DFT results

Q: What does r²SCAN give for Pt$_3$Ru$_4$ (Pnma)?
A: The rigidity modulus is 116 GPa and the modulus of elasticity is 308 GPa.

Q: What does RPBE give for the (001) surface plane of BiPbLa$_2$ (I4$_1$/amd) (remark: on the La side of (001), next to La and Pb)?
A: The RPBE activation energy for N$_2$ dissociation from the gas phase is 1.14 eV and the dissociative chemisorption energy of N$_2$ with fragments on neighbouring sites at the RPBE level is -0.97 eV.

Task: estimate the the study of adsorption in BEEF-vdW (on RPBE's structures) result for the (001) surface plane of NbTaSi$_4$ (Amm2).
Answer: σ$_{BEEF}$-vdW(ΔE$_{ads}$(H)) 0.09 eV

Q: What does r²SCAN give for Ag$_{24}$Pd$_{11}$As (Cm)?
A: The mass density is 10.73 g/cm³, the ΔE vs. competing phases is 42 meV per atom, the E$_{coh}$ is 3.31 eV per atom and the D(E$_F$) is 0.28 per eV per atom.